amorphous In-Ga-Zn oxide (In:Ga:Zn = 4:1:1), Ga atom (bonded to 4 O; 3.99 Å from the defect) at an O vacancy (charge 0; the missing O was bonded to 3 In and 2 Zn; nearest metals In at 1.5 Å, In at 2.3 Å, In at 2.4 Å, Zn at 2.4 Å and Zn at 2.5 Å) by DFT (r2SCAN) (remark: not checked against measurements; a learned potential made the glass; with the core hole its sign may differ) => Ga 1s binding energy shift in the initial-state approximation, relative to the Ga mean in the pristine film 0.19 eV, initial-state Ga 1s core-level binding energy shift relative to the same atom in the defect-free structure 0.14 eV